Computed values

Na3Mg4Sn4 in Immm, no. 71, face: (0 0 1) / r2SCAN+rVV10 (remark: with most of the surface rearranged) / contribution of {001} to the surface area of the equilibrium crystal shape (ECS) 3 %
GdAg2 in I4/mmm / r2SCAN / contribution of {001} to the surface area of the equilibrium crystal shape (ECS) 4.3 %
stannite Cu2HgSnSe4 / r2SCAN+rVV10 / contribution of {001} to the surface area of the equilibrium crystal shape (ECS) 20.8 %
Pd8Si in I4/mmm, no. 139 / r2SCAN+rVV10 / contribution of {001} to the surface area of the equilibrium crystal shape (ECS) 2 %
bismuth oxytelluride (Bi2O2Te) in I4/mmm, no. 139 / r2SCAN / contribution of {001} to the surface area of the equilibrium crystal shape (ECS) 0.0 %
SrTe2 in I4/mcm, no. 140 / r2SCAN+rVV10 / contribution of {001} to the surface area of the equilibrium crystal shape (ECS) 0.0 %
ZnBeTe2 in P-4m2, no. 115, face: (0 0 1) / r2SCAN+rVV10 / contribution of {001} to the surface area of the equilibrium crystal shape (ECS) 0.0 %